crystal  case  theory  remark  result
α-cristobalite SiO2(101) surface with 4.9 single silanol groups per nm²  Cl atom (in Cl3HW; bonded to W; Cl-W 2.27 Å) of the adsorbed product of the step O-WCl4* + AlHMe2 → O-WHCl3* + AlMe2Cl (earlier: WCl5 binds at O-H and loses Cl as HCl), coverage 0.61 per nm²  r²SCAN ΔSCF on r²SCAN+rVV10 geometries  not checked against measurements; the product may have lower forms  initial-state contribution to the chlorine 2p3/2 chemical shift from chlorine bonded to hydrogen in HCl vapour -0.15 eV
4H-SiC(0001), with one H on each top Si atom  Cl atom (in ClF, which has no bond to the surface; bonded to F) of reacted ClF3 (split into ClF (with no bond to the surface) and 2 × F (on Si)), coverage 1.02 per nm²  r²SCAN ΔSCF on r²SCAN+rVV10 geometries  not checked against measurements; other products may be lower  initial-state component of the Cl 2p3/2 binding energy shift with respect to Cl coordinated by 3 F atoms in gaseous ClF3 -5.23 eV